Simulation summary

Task: estimate the r²SCAN+rVV10 result for one triplet O2 molecule in a-GeS$_{2}$ (remark: not checked against measurements; a learned potential made the glass; the search can miss sites where the gas takes an electron or reacts).
Answer: solution energy at the lowest site (from the free gas, negative if bound, median over 5 cells) -0.26 eV and solution energy at the lowest site with zero-point energy (from the free gas, negative if bound, median over 5 cells) -0.24 eV

Q: What does r²SCAN+rVV10 give for one N2 molecule in a-Zr$_{2}$Al$_{2}$O$_{7}$ (remark: not checked against measurements; a learned potential made the glass; for the intact gas, which may also react with the glass)?
A: The solution energy at the lowest site (from the free gas, negative if bound, median over 5 cells) is 1.08 eV and the solution energy at the lowest site with zero-point energy (from the free gas, negative if bound, median over 5 cells) is 1.16 eV.

Q: What does PBE0-D3(BJ) on r²SCAN+rVV10 geometries give for one Ar atom in amorphous Hf2Si2O5N2 (remark: not checked against measurements; a learned potential made the glass; in some cells the energy may include a settling of the glass)?
A: The solution energy at the lowest site (from the free gas, negative if bound, median over 5 cells) is 0.22 eV.

Q: What does rev-vdW-DF2 on r²SCAN+rVV10 geometries give for one N2 molecule in amorphous SnO2 (remark: not checked against measurements; a learned potential made the glass; for the intact gas, which may also react with the glass)?
A: The solution energy at the lowest site (from the free gas, negative if bound, median over 5 cells) is 1.99 eV.

Q: What does r²SCAN on r²SCAN+rVV10 geometries give for one Ne atom in a-MgSiO$_{3}$ (remark: not checked against measurements; a learned potential made the glass; in some cells counted from a lower form of the glass)?
A: The solution energy at the lowest site (from the free gas, negative if bound, median over 5 cells) is 0.08 eV.

Task: estimate the r²SCAN+rVV10 result for one triplet O2 molecule in a-Na$_{2}$Si$_{2}$O$_{5}$ (remark: not checked against measurements; a learned potential made the glass; the search can miss sites where the gas takes an electron or reacts).
Answer: solution energy at the lowest site (from the free gas, negative if bound, median over 5 cells) -0.15 eV and solution energy at the lowest site with zero-point energy (from the free gas, negative if bound, median over 5 cells) -0.11 eV

Task: estimate the r²SCAN+rVV10 result for one Xe atom in regular-density glassy SiO$_{2}$ (structure created by bond switching) (remark: not checked against measurements; the glass is a bond-switching model).
Answer: solution energy at the lowest site (from the free gas, negative if bound, median over 5 cells) -0.27 eV and solution energy at the lowest site with zero-point energy (from the free gas, negative if bound, median over 5 cells) -0.26 eV

Q: What does r²SCAN on r²SCAN+rVV10 geometries give for one Kr atom in a-Sc$_{2}$O$_{3}$ (remark: not checked against measurements; a learned potential made the glass)?
A: The solution energy at the lowest site (from the free gas, negative if bound, median over 5 cells) is 3.06 eV.

Q: What does rev-vdW-DF2 on r²SCAN+rVV10 geometries give for one triplet O2 molecule in a-Ta$_{2}$O$_{5}$ (remark: not checked against measurements; a learned potential made the glass; the search can miss sites where the gas takes an electron or reacts)?
A: The solution energy at the lowest site (from the free gas, negative if bound, median over 5 cells) is 0.10 eV.

Task: estimate the r²SCAN on r²SCAN+rVV10 geometries result for one H2 molecule in a-As$_{2}$Se$_{3}$ (remark: not checked against measurements; a learned potential made the glass).
Answer: solution energy at the lowest site (from the free gas, negative if bound, median over 5 cells) 0.02 eV

Q: What does PBE0-D3(BJ) on r²SCAN+rVV10 geometries give for one triplet O2 molecule in a-MgAl$_{2}$O$_{4}$ (remark: not checked against measurements; a learned potential made the glass; the search can miss sites where the gas takes an electron or reacts; in some cells the gas is partly an ion, which semilocal DFT favours)?
A: The solution energy at the lowest site (from the free gas, negative if bound, median over 5 cells) is 0.97 eV.